{"formula": "PbCu(SO4)(OH)2", "sg": "P21/m", "xc": "r2SCAN+rVV10", "maximum phonon wavenumber [1/cm]": 3577, "ωLO,max at Γ [1/cm]": 3577, "centroid of the phonon DOS [1/cm]": 650, "first-moment Debye temperature [K]": 1246, "largest phonon band gap [1/cm]": 1814, "ZPVE [meV atom⁻¹]": 120.8}
{"formula": "lanthanum tungsten oxide (La2WO6)", "sg": "Pmn21, orthorhombic", "xc": "DFT (r2SCAN)", "remark": "signs depend on the cell's orientation", "Pockels tensor component r13 [pm/V]": -1.13, "Pockels tensor component r33 [pm/V]": -0.70, "Pockels tensor component r51 [pm/V]": -0.19, "Pockels tensor component r23 [pm/V]": 0.10, "Pockels tensor component r42 [pm/V]": 0.08}
{"formula": "Sr2ScAlO5", "sg": "Ima2", "case": "at 600 K", "xc": "DFT (r2SCAN)", "intragranular κ_lat along the a axis (grain size 100 nm) [W/m-K]": 1.5, "phonon thermal conductivity in the b direction inside one 100 nm grain [W/m-K]": 1.6, "lattice thermal conductivity κL of an individual 100 nm crystallite along the c axis [W/m-K]": 2.1}
{"formula": "magnesium chromium oxide (MgCrO4)", "sg": "Cmcm, orthorhombic", "xc": "DFT (r2SCAN)", "average energy of the polar longitudinal-optic modes [meV]": 69}
{"formula": "blossite (Cu2V2O7)", "case": "inner-shell 1s electrons of O atoms, reference: IrO2, in space group 136", "xc": "DFT (r2SCAN)", "binding energy EB (E_VBM = 0) [eV]": 528.58, "core-level shift [eV]": -1.42, "initial-state shift [eV]": -2.36, "final-state screening contribution to the chemical shift [eV]": 0.94}
{"formula": "thorium titanium oxide (ThTi2O6)", "sg": "C2/c, monoclinic", "case": "T/K = 300", "xc": "DFT (r2SCAN)", "intragranular κ_lat along the a axis (grain size 100 nm) [W/m-K]": 2.6, "phonon thermal conductivity in the b direction inside one 100 nm grain [W/m-K]": 3.0, "lattice thermal conductivity κL of an individual 100 nm crystallite along the c axis [W/m-K]": 4.0}
{"formula": "chromium selenide (Cr2Se3)", "sg": "P-31c, trigonal", "xc": "DFT (r2SCAN)", "dω/dP of the highest-frequency phonon [cm-1/GPa]": 4.7, "γi of the highest-frequency mode": 1.00, "lowest mode Grüneisen parameter γi, excluding modes below 50 cm-1": 0.1, "K0 [GPa]": 61}
{"formula": "LiCrW2O8", "sg": "C2/c", "case": "at 600 K", "xc": "r2SCAN+U", "lattice thermal conductivity along the a axis [W/m-K]": 2.5, "lattice thermal conductivity along [010] [W/m-K]": 2.1, "κL,c [W/m-K]": 3.8}